Bi at the Σ7 (321)[1̄11] symmetric tilt grain boundary in bcc Mo, substitutional at the most compressed Mo site, one solute per 0.93 nm²; DFT (r2SCAN) (remark: this method missed its lab check); segregation energy from a substitutional site in bulk Mo (negative if bound) -0.67 eV